Simulation summary

Ti₂PtCo (P4/mmm)
functional: PBEsol
density of states N(E) averaged over approximately E_F ± 0.2 eV: 1.262 states/eV per atom

orthorhombic CoSb₂
functional: revPBE
density of states N(E) averaged over approximately E_F ± 0.2 eV: 0.303 states/eV per atom

Sb₂PI (R-3m), P = 4.5 GPa
functional: LAK
density of states N(E) averaged over approximately E_F ± 0.2 eV: 0.523 states/eV per atom
average Fermi velocity: 8.433 10⁵ m/s

Pt₂GaSb (Pmn2₁)
functional: TPSS
density of states N(E) averaged over approximately E_F ± 0.2 eV: 0.253 states/eV per atom

Ba₂TiVS₆ (P-3m1)
functional: optB88-vdW
remark: doubtful
density of states N(E) averaged over approximately E_F ± 0.2 eV: 0.289 states/eV per atom

Zn2LaTaN4 (I-4m2), at 6 GPa
functional: WC
density of states N(E) averaged over approximately E_F ± 0.2 eV: 0.013 states/eV per atom

WSiO4 (I-4m2)
functional: PBEsol
density of states N(E) averaged over approximately E_F ± 0.2 eV: 0.475 states/eV per atom
modulus of rigidity (Hill average): 83.41 GPa
Young's modulus (Voigt–Reuss–Hill average): 222.8 GPa
elastic tensor component C11: 364.2 GPa
elastic tensor component C12: 145.9 GPa
elastic tensor component C13: 161.3 GPa

CoFe (Pm-3m)
functional: r2SCAN
density of states N(E) averaged over approximately E_F ± 0.2 eV: 0.324 states/eV per atom
average Fermi velocity: 6.941 10⁵ m/s
spin polarization near the Fermi level: -20.17 %
largest atomic spin magnetic moment: 3.096 μB
observed: ordered moment 3 μB (CuZn type, for Fe, ordered state)

Hf2ZrV (Imm2), +0.5% biaxial strain in the (001) plane
functional: PBE
density of states N(E) averaged over approximately E_F ± 0.2 eV: 1.391 states/eV per atom
average Fermi velocity: 2.227 10⁵ m/s
spin polarization near the Fermi level: -34.47 %
largest atomic spin magnetic moment: 1.510 μB
total energy per atom referenced to zero strain: 0.268 meV per atom
avg. in-plane stress (+ = tension): 0.386 GPa

ZrNb₂ (Fd-3m)
functional: r2SCAN
density of states N(E) averaged over approximately E_F ± 0.2 eV: 1.868 states/eV per atom

2H-Au, biaxial ε_∥ = -1.6%, (11-20) plane
functional: LDA
density of states N(E) averaged over approximately E_F ± 0.2 eV: 0.321 states/eV per atom
average Fermi velocity: 11.91 10⁵ m/s

Ti₂MnFe (P4/mmm)
functional: PBEsol
density of states N(E) averaged over approximately E_F ± 0.2 eV: 0.649 states/eV per atom
average Fermi velocity: 3.927 10⁵ m/s
spin polarization near the Fermi level: -33.16 %
largest atomic spin magnetic moment: 0.631 μB

ReSSe (P63mc), at 2 GPa
functional: PBE+D3(BJ)
remark: doubtful: the k-mesh, or the interpolation on it, may be too coarse
density of states N(E) averaged over approximately E_F ± 0.2 eV: 0.698 states/eV per atom

PtTe₂ (P-3m1)
functional: optB88-vdW
remark: doubtful: it relaxed to a cell whose proportions differ from the given one's by over 8%
density of states N(E) averaged over approximately E_F ± 0.2 eV: 0.425 states/eV per atom
average Fermi velocity: 5.066 10⁵ m/s

Fe₃ZnC (Pm-3m)
functional: PBEsol
density of states N(E) averaged over approximately E_F ± 0.2 eV: 0.696 states/eV per atom
spin polarization near the Fermi level: -71.19 %
modulus of rigidity (Hill average): 117.2 GPa
Young's modulus (Voigt–Reuss–Hill average): 302.6 GPa
elastic tensor component C44: 90.97 GPa
largest atomic spin magnetic moment: 1.426 μB

Sn₃SiGe₄ (Amm2), uniaxial ε_[001] = +1.6%, ε_⊥ = 0
functional: PBEsol
density of states N(E) averaged over approximately E_F ± 0.2 eV: 0.098 states/eV per atom

SrZn₂Ga₂ (P4/nmm)
functional: PBE
density of states N(E) averaged over approximately E_F ± 0.2 eV: 0.356 states/eV per atom

Ti₂Mo₂CN (I-4m2)
functional: r2SCAN
density of states N(E) averaged over approximately E_F ± 0.2 eV: 0.799 states/eV per atom

cubic perovskite BaRuO3 (Pm-3m), -1% uniaxial strain along [111]
functional: PBE
remark: doubtful
density of states N(E) averaged over approximately E_F ± 0.2 eV: 0.551 states/eV per atom
largest atomic spin magnetic moment: 1.047 μB

MnNiInSn (F-43m)
functional: PBE
density of states N(E) averaged over approximately E_F ± 0.2 eV: 0.467 states/eV per atom
average Fermi velocity: 4.623 10⁵ m/s
spin polarization near the Fermi level: 15.06 %
largest atomic spin magnetic moment: 3.576 μB

AgGa2 (P4/mmm)
functional: PBE
density of states N(E) averaged over approximately E_F ± 0.2 eV: 0.343 states/eV per atom
average Fermi velocity: 9.685 10⁵ m/s

GeSi₂C₂ (R3m), P = 1.5 GPa
functional: r2SCAN
density of states N(E) averaged over approximately E_F ± 0.2 eV: 0.204 states/eV per atom

Pb₂RuSnO₆ (Pmm2)
functional: vdW-DF-cx
density of states N(E) averaged over approximately E_F ± 0.2 eV: 0.398 states/eV per atom
spin polarization near the Fermi level: 7.28 %
largest atomic spin magnetic moment: 0.859 μB

BaSrRu₂O₆ (Imm2), biaxial ε_∥ = +0.8%, (001) plane
functional: PBE
density of states N(E) averaged over approximately E_F ± 0.2 eV: 0.383 states/eV per atom
spin polarization near the Fermi level: -43.67 %
largest atomic spin magnetic moment: 1.335 μB
total energy per atom referenced to zero strain: 1.229 meV per atom
avg. in-plane stress (+ = tension): 2.135 GPa